Task: estimate the rev-vdW-DF2 result for germanium monoselenide (space group Ibam).
Answer: energy difference ΔE vs. the rock salt (B1) structure 102.0 meV/atom

Q: What does DFT (PBE) give for magnesia (space group Pm-3n) (remark: doubtful: it includes the strain energy of another functional's geometry)?
A: The energy difference ΔE vs. the rock salt (B1) structure is 131.2 meV/atom.

Task: estimate the PET-OMAD-S (machine-learned potential) result for germanium monosulfide (space group F-43m) (remark: doubtful: it includes the strain energy of another functional's geometry).
Answer: energy difference ΔE vs. the rock salt (B1) structure 331.9 meV/atom

Q: What does GFN1-xTB (tight binding) give for lead(II) selenide (space group P6_3/mmc)?
A: The energy difference ΔE vs. the rock salt (B1) structure is 110.8 meV/atom.

Q: What does r2SCAN meta-GGA give for scandium mononitride (space group P-6m2) (remark: doubtful: it includes the strain energy of another functional's geometry)?
A: The energy difference ΔE vs. the rock salt (B1) structure is 548.2 meV/atom.

Task: estimate the DFT (PBE) result for germanium monotelluride (space group P6_3mc) (remark: doubtful: it includes the strain energy of another functional's geometry).
Answer: energy difference ΔE vs. the rock salt (B1) structure 99.60 meV/atom

Q: What does r2SCAN meta-GGA give for WC-type niobium mononitride (remark: doubtful: it includes the strain energy of another functional's geometry)?
A: The energy difference ΔE vs. the rock salt (B1) structure is -229.4 meV/atom.

Q: What does DFT (PBE) give for cinnabar cadmium telluride?
A: The energy difference ΔE vs. the rock salt (B1) structure is -41.35 meV/atom.